Calculated properties

compound & space group & case & functional & result \\
\hline
bromellite (beryllium monoxide) & - & [0001]–[1$\bar{1}$00] shear strain: +5.4% & r2SCAN & E$_{strain}$ 9.173 meV atom⁻¹; shear stress τ 7.882 GPa \\
ordered Ge$_{0.25}$Si$_{0.75}$C & P$\bar{4}$m2 & ε_[001] = +3%, uniaxial & GFN1-xTB (tight binding) & E$_{strain}$ 7.660 meV atom⁻¹; uniaxial stress (+ tensile, − compressive) 7.228 GPa \\
Sn$_{3}$SeS$_{5}$ & P3m1 & biaxially strained by +0.75% in the (0001) plane & r2SCAN+D3(BJ) & E$_{strain}$ 1.271 meV atom⁻¹; average in-plane normal stress (+ tensile, − compressive) 1.138 GPa \\
gallium orthotantalate (GaTaO$_{4}$) & Cmmm & ε_[010] = +1%, uniaxial & SevenNet-l3i5 (machine-learned potential) & E$_{strain}$ 0.608 meV atom⁻¹; uniaxial stress (+ tensile, − compressive) 1.705 GPa \\
cubic BAs & F-43m & +2% uniaxial strain along [001], other dimensions held & GFN1-xTB (tight binding) & E$_{strain}$ 4.657 meV atom⁻¹; uniaxial stress (+ tensile, − compressive) 5.620 GPa \\
Bi$_{3}$SbS$_{4}$Br$_{4}$ & P1 & biaxially strained by -1.2% in the (100) plane & rVV10 & E$_{strain}$ 1.365 meV atom⁻¹; average in-plane normal stress (+ tensile, − compressive) -0.654 GPa \\
anticotunnite dilithium oxide & - & ε = +1% along [010], all other strain components zero & r2SCAN+D4 & E$_{strain}$ 0.398 meV atom⁻¹; uniaxial stress (+ tensile, − compressive) 1.681 GPa \\
GaAlSeS & P3m1 & biaxially strained by -3% in the (0001) plane & r2SCAN+rVV10 & E$_{strain}$ 18.87 meV atom⁻¹; average in-plane normal stress (+ tensile, − compressive) -4.539 GPa \\
zinc-blende beryllium selenide & - & [001]–[110] shear strain: +3% & PET-OMat-S (machine-learned potential) & E$_{strain}$ 3.177 meV atom⁻¹; shear stress τ 1.985 GPa \\
B$_{4}$N$_{2}$PAs & R3m & ε_[11$\bar{2}$0] = +1.6%, uniaxial & SevenNet-l3i5 (machine-learned potential) & E$_{strain}$ 1.037 meV atom⁻¹; uniaxial stress (+ tensile, − compressive) 2.354 GPa \\
Sn$_{2}$HfSiO$_{6}$ & R3 & (0001) in-plane biaxial strain of -3%, no out-of-plane cell relaxation & r2SCAN+rVV10 & E$_{strain}$ 24.59 meV atom⁻¹; average in-plane normal stress (+ tensile, − compressive) -9.193 GPa \\
ordered CdS$_{0.2}$Te$_{0.8}$ & R3m & ε_[1$\bar{1}$00] = +1.6%, uniaxial & r2SCAN & E$_{strain}$ 1.069 meV atom⁻¹; uniaxial stress (+ tensile, − compressive) 0.654 GPa \\